Computed values

According to HSE06 with spin–orbit coupling, holes in Hf(AsO4)F (space group C2/m, monoclinic) (remark: The holes are so heavy that they may hop rather than move in bands, which the calculation assumes) has an absolute Seebeck coefficient S(T = 300 K) at doping level N = 1e+18 cm⁻³ of 786 μV K⁻¹, an absolute Seebeck coefficient S(T = 300 K) at doping level N = 1e+19 cm⁻³ of 588 μV K⁻¹, an absolute Seebeck coefficient S(T = 300 K) at doping level N = 1e+20 cm⁻³ of 389 μV K⁻¹ and an absolute Seebeck coefficient S(T = 300 K) at doping level N = 1e+21 cm⁻³ of 190 μV K⁻¹.